First-principles data

Compound, Space group, Theory, G-modulus [GPa], E [GPa], Poisson ratio (ν), Density ρ [g/cc], Bulk modulus B [GPa], Universal anisotropy index (5G_V/GR + KV/KR − 6)
C12H19N3O2, P-1, r2SCAN+rVV10, 7.3, 18.1, 0.25, 1.35, 11.0, 1.9
Nb2V2W, Cmcm, r²SCAN, 59.6, 161, 0.35, 9.95, 179, 0.45